Calculated properties

gaseous ZrF4(OMe2), name: (dimethyl ether)tetrafluorozirconium
functional: binary-encounter-Bethe (BEB) theory on Hartree-Fock orbitals with an ωB97M-V threshold
remark: not checked against measurements; Hartree-Fock's electronic state may differ from DFT's
total electron-impact ionization cross section at 100 eV: 13.3 Å²
total electron-impact ionization cross section at 200 eV: 11.9 Å²
total electron-impact ionization cross section at 500 eV: 7.71 Å²
total electron-impact ionization cross section at 1000 eV: 4.87 Å²